Calculated properties

Within r²SCAN, cubic HfPd (111) (Pm-3m, No. 221) is found to have a surface formation energy of 1.76 J m⁻².

Within r²SCAN, the (110) surface of Ag5In2 (Cccm) is found to have a surface formation energy of 0.78 J m⁻².

orthorhombic molybdenum borocarbide (101) (Cmcm, No. 63) was studied in GGA-PBEsol, where its surface formation energy equals 2.15 J m⁻².

Within GGA-PBEsol, tetragonal Co2SiZn (102) (P4/mmm, No. 123) (no spin) is found to have a surface formation energy of 2.05 J m⁻².

orthorhombic barium bismuth niobate (011) (Cmc2_1, No. 36) was studied in r²SCAN (remark: perhaps lowered by a distortion), where its surface formation energy equals 0.84 J m⁻².

Within r²SCAN, orthorhombic AlHf (210) (Pnma, No. 62) is found to have a surface formation energy of 1.75 J m⁻².

Within r²SCAN, the (021) surface of MnFe4Ga (P-1) is found to have a surface formation energy of 2.04 J m⁻².

tetragonal Ag2BeS4Si (121) (I-4, No. 82) was studied in r²SCAN+rVV10, where its surface formation energy equals 0.69 J m⁻².

Within r²SCAN+rVV10, the (112) surface of Rb2TiO3 (Cmcm) is found to have a surface formation energy of 0.65 J m⁻².

The (211) surface of ZrVW (Imma) was studied in r²SCAN, where its surface formation energy equals 2.56 J m⁻².

cubic NiSnTh (110) (F-43m, No. 216) (no spin) was studied in r²SCAN+rVV10, where its surface formation energy equals 1.68 J m⁻².

Within r²SCAN, orthorhombic As3Sc4Se (010) (Cmmm, No. 65) is found to have a surface formation energy of 0.70 J m⁻².

Within r²SCAN, the (110) surface of AgCuCdSiS4 (Pc) (remark: may be polar) is found to have a surface formation energy of 0.34 J m⁻².

tetragonal GeTe4Zn2 (103) (I-4, No. 82) was studied in r²SCAN+rVV10, where its surface formation energy equals 0.52 J m⁻².

Within LDA, beta-Mn-type Al2CMo3 (111) is found to have a surface formation energy of 2.58 J m⁻².

orthorhombic HfIr3Mg2 (001) (Cmmm, No. 65) was studied in r²SCAN, where its surface formation energy equals 2.12 J m⁻².

Within r²SCAN, rhombohedral HfNi6Si4 (10-11) (R-3m, No. 166) is found to have a surface formation energy of 1.88 J m⁻².

Within r²SCAN, cubic hafnium oxysulfide (221) (P2_13, No. 198) is found to have a surface formation energy of 1.01 J m⁻².

cubic CoNbO6Sr2 (110) (Fm-3m, No. 225) (no spin) was studied in r²SCAN+U, where its surface formation energy equals 1.69 J m⁻².

triclinic Ag19Cu21 (01-1) (P1, No. 1) was studied in r²SCAN, where its surface formation energy equals 1.17 J m⁻².

Within r²SCAN, tetragonal Al4Ge2PdTb2 (100) (I4/mmm, No. 139) is found to have a surface formation energy of 1.14 J m⁻².

Within r²SCAN, hexagonal AcAlCa (11-20) (P6_3/mmc, No. 194) is found to have a surface formation energy of 0.83 J m⁻².

orthorhombic InNb12Sn3 (112) (Pmmm, No. 47) was studied in GGA-PBEsol, where its surface formation energy equals 2.15 J m⁻².

Within r²SCAN, trigonal CuPtSn2 (01-11) (P-3m1, No. 164) is found to have a surface formation energy of 1.05 J m⁻².